According to DFT (r2SCAN), NaBa₃Eu₃Si₆O₂₀ (Ama2, No. 40) has a depth of the other spin channel's band edge below the valence band maximum of 0.66 eV and an opposite-spin CBM relative to the overall CBM of 3.87 eV.
According to r2SCAN+rVV10, C₅H₅BrCuIN₂ (P2₁/c, No. 14) has a hole effective mass along b of 0.59 m₀.
At the DFT (r2SCAN) level, AgAu₄In (Cmmm, No. 65) shows a mean Ag Bader volume of 15.8 Å³, a mean Au Bader volume of 19.5 Å³ and a mean In Bader volume of 15.4 Å³.
According to DFT (r2SCAN), WMoC (P21/c) has a product of resistivity and electron mean free path along the least favourable axis of 14.5 ×10⁻¹⁶ Ω m².
At the r2SCAN+rVV10 level, C₁₈H₁₀F₂N₂O₄ (P1̄, No. 2) shows a H–O nearest-neighbor distance of 1.04 angstrom, a C–H nearest-neighbor distance of 1.08 angstrom, a C–O nearest-neighbor distance of 1.23 angstrom, a C–F nearest-neighbor distance of 1.34 angstrom and a C–N nearest-neighbor distance of 1.34 angstrom.
At the r2SCAN+rVV10 level, YScSbSe (R3m, No. 160) shows a principal EFG component V_zz at the Y site of -2.18 ×10²¹ V/m², an asymmetry parameter of the electric field gradient at Y of 0.00, a principal EFG component V_zz at the Sc site of -0.79 ×10²¹ V/m², an asymmetry parameter of the electric field gradient at Sc of 0.00, a Sc quadrupolar coupling magnitude of 4.20 MHz and a highest nuclear quadrupole resonance frequency of scandium of 0.900 MHz.
According to r2SCAN+rVV10, C15H12N6OPbS2 (P-1) has a number of 3p electrons per sulfur atom in filled states of 4.3 and a band center ε_3p − E_VBM of occupied S states of -1.70 eV.
According to r2SCAN+U shifted to the HSE06 gap, Fe5Si3O12 (Cc) has a long-wavelength refractive index of 1.96, an electronic contribution to the dielectric constant of 3.82, a real refractive index (589 nm) of 2.02, a long-wavelength Δn of 0.004, a birefringence at 589 nm of 0.015 and a photon energy at which the direct absorption coefficient reaches 1 μm⁻¹ of 2.44 eV.
According to DFT (r2SCAN), SrPt₄Ga₂Al (R3̄m, No. 166) has a mean atomic volume of 18.2 A^3/atom.
At the DFT (r2SCAN) level, Lu₆RuO₁₂ (R3̄, No. 148) shows a site-projected magnetic moment of Ru of 1.35 μB.
At the DFT (r2SCAN) level, BaNb(BO₃)₂ (R3̄, No. 148) shows a mean Ba Bader volume of 24.6 Å³, a mean Nb Bader volume of 10.3 Å³, a mean B Bader volume of 1.7 Å³ and a mean O Bader volume of 14.9 Å³.
At the DFT (r2SCAN) level, MgFeIn₄ (Pmma, No. 51) shows a DOS at the Fermi level of 0.34 per eV per atom.